r2SCAN+rVV10 gives the short-circuited Ru(0001)/Pca2_1-Hf0.5Zr0.5O2(111)/Ru(0001) heterostructure (6 cation planes thick, ordered alloy, hcp Ru strained to fit the film, abrupt single-domain model, polarization counted from cubic fluorite, at the interface that the polarization points toward) (remark: not checked against measurements) an areal density of contacts from the film's Hf to the electrode's Ru of 13.3 per nm², a shortest length of contacts from the film's Hf to the electrode's Ru of 3.00 Å and a mean length of contacts from the film's Hf to the electrode's Ru of 3.30 Å.